First-principles data

Within PBEsol (partly with r2SCAN force constants) + T-matrix and Boltzmann transport, F on O's site in rutile SnO2 (P42/mnm) (charge +1, no free-carrier scattering, 1e20 defects/cm³, 300 K, relaxation-time approximation) (remark: the same calculation in r2SCAN missed its lab check on dopants that give free carriers; the defect's scattering is probably a little low) is found to have a frequency below which phonons carry 50% of the heat of 2.9 THz and a MFP at the 50% point of the phonon thermal conductivity accumulation function of 64 nm.
Substitutional vanadium in C (carbon) (Fd-3m) (300 K, defect conc. 1E20/cm3, q = -1, 2 unpaired e⁻, relaxation-time approx., excl. free-carrier scattering) was studied in HSE06 (partly with r2SCAN force constants) + T-matrix and Boltzmann transport (remark: the same calculation in r2SCAN missed its lab check on dopants that give free carriers; leaves out scattering by the defect's spin or reorientation; from a small supercell, whose images affect the defect strongly), where its frequency below which phonons carry 50% of the heat equals 5.3 THz and its MFP at the 50% point of the phonon thermal conductivity accumulation function equals 720 nm.